Computed values

HSE06+SOC gives the Hg0.375Cd0.625S0.6875Te0.3125–In0.25Al0.75P0.25Sb0.75 heterointerface on a (110) InAs substrate (remark: this method failed a lab check: barrier for electrons) a conduction band step from Hg0.375Cd0.625S0.6875Te0.3125 to In0.25Al0.75P0.25Sb0.75 of 1.293 eV. r²SCAN+rVV10 predicts that a LaZn(110) (Pm-3m)/Si3Ge(112) (P-4m2) [diamond structure (110)] stack has a smallest cross-interface atomic separation of 2.58 Å and an interface dipole of -1.55 eV.